## 1T-rhodium ditelluride
r²SCAN+rVV10 results
density of states within about 0.2 eV of the Fermi level: 0.537 states/eV per atom
mean Fermi velocity: 6.170 10⁵ m/s

## cubic bismuth(I) iodide (Pm-3m)
DFT-LDA results
remark: doubtful
density of states within about 0.2 eV of the Fermi level: 0.813 states/eV per atom

## tetragonal NbTiN₂ (P4/mmm)
DFT-LDA results
density of states within about 0.2 eV of the Fermi level: 0.423 states/eV per atom
mean Fermi velocity: 8.507 10⁵ m/s

## monoclinic Ta₅W₃ (P2/m), +3% shear strain between [001] and [010]
GGA-PBE results
density of states within about 0.2 eV of the Fermi level: 0.795 states/eV per atom
energy relative to the unstrained cell: 4.027 meV/atom
shear stress: 2.417 GPa

## orthorhombic MoTiGeSi₃ (Amm2)
GGA-PBEsol results
density of states within about 0.2 eV of the Fermi level: 0.419 states/eV per atom

## rhombohedral YLa (R3m), -0.5% biaxial strain in the (0001) plane
r²SCAN results
density of states within about 0.2 eV of the Fermi level: 1.434 states/eV per atom
energy relative to the unstrained cell: 0.458 meV/atom
mean in-plane stress, positive in tension: -0.391 GPa

## orthorhombic Cu₂PtCo (Pmmm)
WC results
density of states within about 0.2 eV of the Fermi level: 1.127 states/eV per atom
mean Fermi velocity: 2.547 10⁵ m/s
spin polarisation near the Fermi level: -72.29 %
largest spin moment on one atom: 1.762 μB

## FeCoNi (I4mm)
GGA-PBE results
density of states within about 0.2 eV of the Fermi level: 1.223 states/eV per atom
mean Fermi velocity: 1.873 10⁵ m/s
spin polarisation near the Fermi level: -76.48 %
largest spin moment on one atom: 2.734 μB

## orthorhombic Ag₂TaW (Imm2), at 3 GPa
r²SCAN results
density of states within about 0.2 eV of the Fermi level: 0.895 states/eV per atom
mean Fermi velocity: 2.833 10⁵ m/s

## rhombohedral Cu₂AgCo (R-3m)
rSCAN results
density of states within about 0.2 eV of the Fermi level: 0.500 states/eV per atom
mean Fermi velocity: 5.254 10⁵ m/s
spin polarisation near the Fermi level: -47.47 %
largest spin moment on one atom: 1.917 μB

## trigonal Hf₂Ti₄CN (P-3m1), on the lattice of Ti4V2CN
r²SCAN results
density of states within about 0.2 eV of the Fermi level: 0.631 states/eV per atom

## InC6 (P6/mmm)
optB88-vdW results
density of states within about 0.2 eV of the Fermi level: 0.240 states/eV per atom

## trigonal PbSi₃C₂Ge₂ (P3m1), on the lattice of HfSi3C2Ge2
r²SCAN results
density of states within about 0.2 eV of the Fermi level: 0.176 states/eV per atom

## Pb2HfRuO6 (Fm-3m)
PW91 results
density of states within about 0.2 eV of the Fermi level: 0.283 states/eV per atom
spin polarisation near the Fermi level: -91.50 %
largest spin moment on one atom: 1.218 μB

## rhombohedral In₂NAs (R3m), +1% uniaxial strain along [0001]
GGA-PBEsol results
density of states within about 0.2 eV of the Fermi level: 0.159 states/eV per atom
energy relative to the unstrained cell: 0.781 meV/atom
uniaxial stress, positive in tension: 1.201 GPa

## tetragonal Sn₂In₂Ag (I4/mmm)
GGA-PBEsol results
density of states within about 0.2 eV of the Fermi level: 0.411 states/eV per atom